First-principles data

Within HSE06 hybrid DFT, Pt₅AlGe (platinum aluminum germanide) (P4/mmm) is found to have a DOS within ~0.2 eV of E_F of 0.325 states/eV per atom, a Voigt–Reuss–Hill shear modulus of 91.08 GPa, a Hill-averaged Young's modulus of 240.8 GPa, an elastic stiffness coefficient c11 of 320.2 GPa, an elastic stiffness coefficient c12 of 195.6 GPa and an elastic stiffness coefficient c13 of 170.4 GPa.

Within DFT (PBEsol), SrAu₃Ni₂ intermetallic (P6/mmm) is found to have a DOS within ~0.2 eV of E_F of 0.611 states/eV per atom, a spin polarization ratio near the Fermi energy of -15.00 %, a Voigt–Reuss–Hill shear modulus of 52.05 GPa, a Hill-averaged Young's modulus of 137.1 GPa, an elastic stiffness coefficient c11 of 177.5 GPa and an elastic stiffness coefficient c12 of 88.49 GPa.

Within DFT (PBEsol), A15 Cr₃Pt (external pressure of 10 GPa) is found to have a DOS within ~0.2 eV of E_F of 1.348 states/eV per atom.

HgSnS (mercury tin sulfide) (Cmcm) was studied in MS-B86bl, where its DOS within ~0.2 eV of E_F equals 0.081 states/eV per atom.